DFT results

* FeCo2Ga in Fm-3m: mBEEF near-Fermi-level density of states (DOS, window half-width ≈ 0.2 eV) 0.333 states/eV per atom, mean Fermi speed 5.317 10⁵ m/s, electron spin polarization in an energy window around E_F 18.29 %, largest on-site spin moment 2.865 μB
* Pd2NiIn in P4/mmm, #123: r2SCAN+rVV10 near-Fermi-level density of states (DOS, window half-width ≈ 0.2 eV) 0.691 states/eV per atom, mean Fermi speed 3.402 10⁵ m/s, electron spin polarization in an energy window around E_F -68.03 %, largest on-site spin moment 0.627 μB
* Pt5Cu in P4/mmm, #123: LDA (VWN) near-Fermi-level density of states (DOS, window half-width ≈ 0.2 eV) 1.497 states/eV per atom
* WMo5 in P-3m1, #164: MS2 near-Fermi-level density of states (DOS, window half-width ≈ 0.2 eV) 0.583 states/eV per atom
* WAl5 in R32, #155, +1% (10-10) biaxial strain: OFR2 near-Fermi-level density of states (DOS, window half-width ≈ 0.2 eV) 0.269 states/eV per atom, strain energy 2.580 meV atom⁻¹, mean in-plane stress (negative in compression) 3.004 GPa
* Ti3NbCu2 in P4/mmm: HSE06 near-Fermi-level density of states (DOS, window half-width ≈ 0.2 eV) 0.790 states/eV per atom
* AgCu2Al4 in Cmmm, #65, lattice fixed to that of RhCu2Al4: WC near-Fermi-level density of states (DOS, window half-width ≈ 0.2 eV) 0.275 states/eV per atom
* UCo5Si3 in P4/mmm, #123, +0.75% (001) biaxial strain: HSE06 near-Fermi-level density of states (DOS, window half-width ≈ 0.2 eV) 0.256 states/eV per atom, electron spin polarization in an energy window around E_F 21.54 %, largest on-site spin moment 2.045 μB
* ZrPt6Cu in P4/mmm, #123: HSE12s near-Fermi-level density of states (DOS, window half-width ≈ 0.2 eV) 0.636 states/eV per atom
* VWS3Se in R3m, #160, lattice fixed to that of NbWS3Se: vdW-DF2 near-Fermi-level density of states (DOS, window half-width ≈ 0.2 eV) 0.261 states/eV per atom, electron spin polarization in an energy window around E_F -73.13 %, largest on-site spin moment 0.935 μB
* ZnNi5 in P6/mmm, #191: MS-B86bl near-Fermi-level density of states (DOS, window half-width ≈ 0.2 eV) 0.987 states/eV per atom, electron spin polarization in an energy window around E_F -57.89 %, largest on-site spin moment 0.654 μB
* Mn5Co in P-62m, #189: WC near-Fermi-level density of states (DOS, window half-width ≈ 0.2 eV) 1.229 states/eV per atom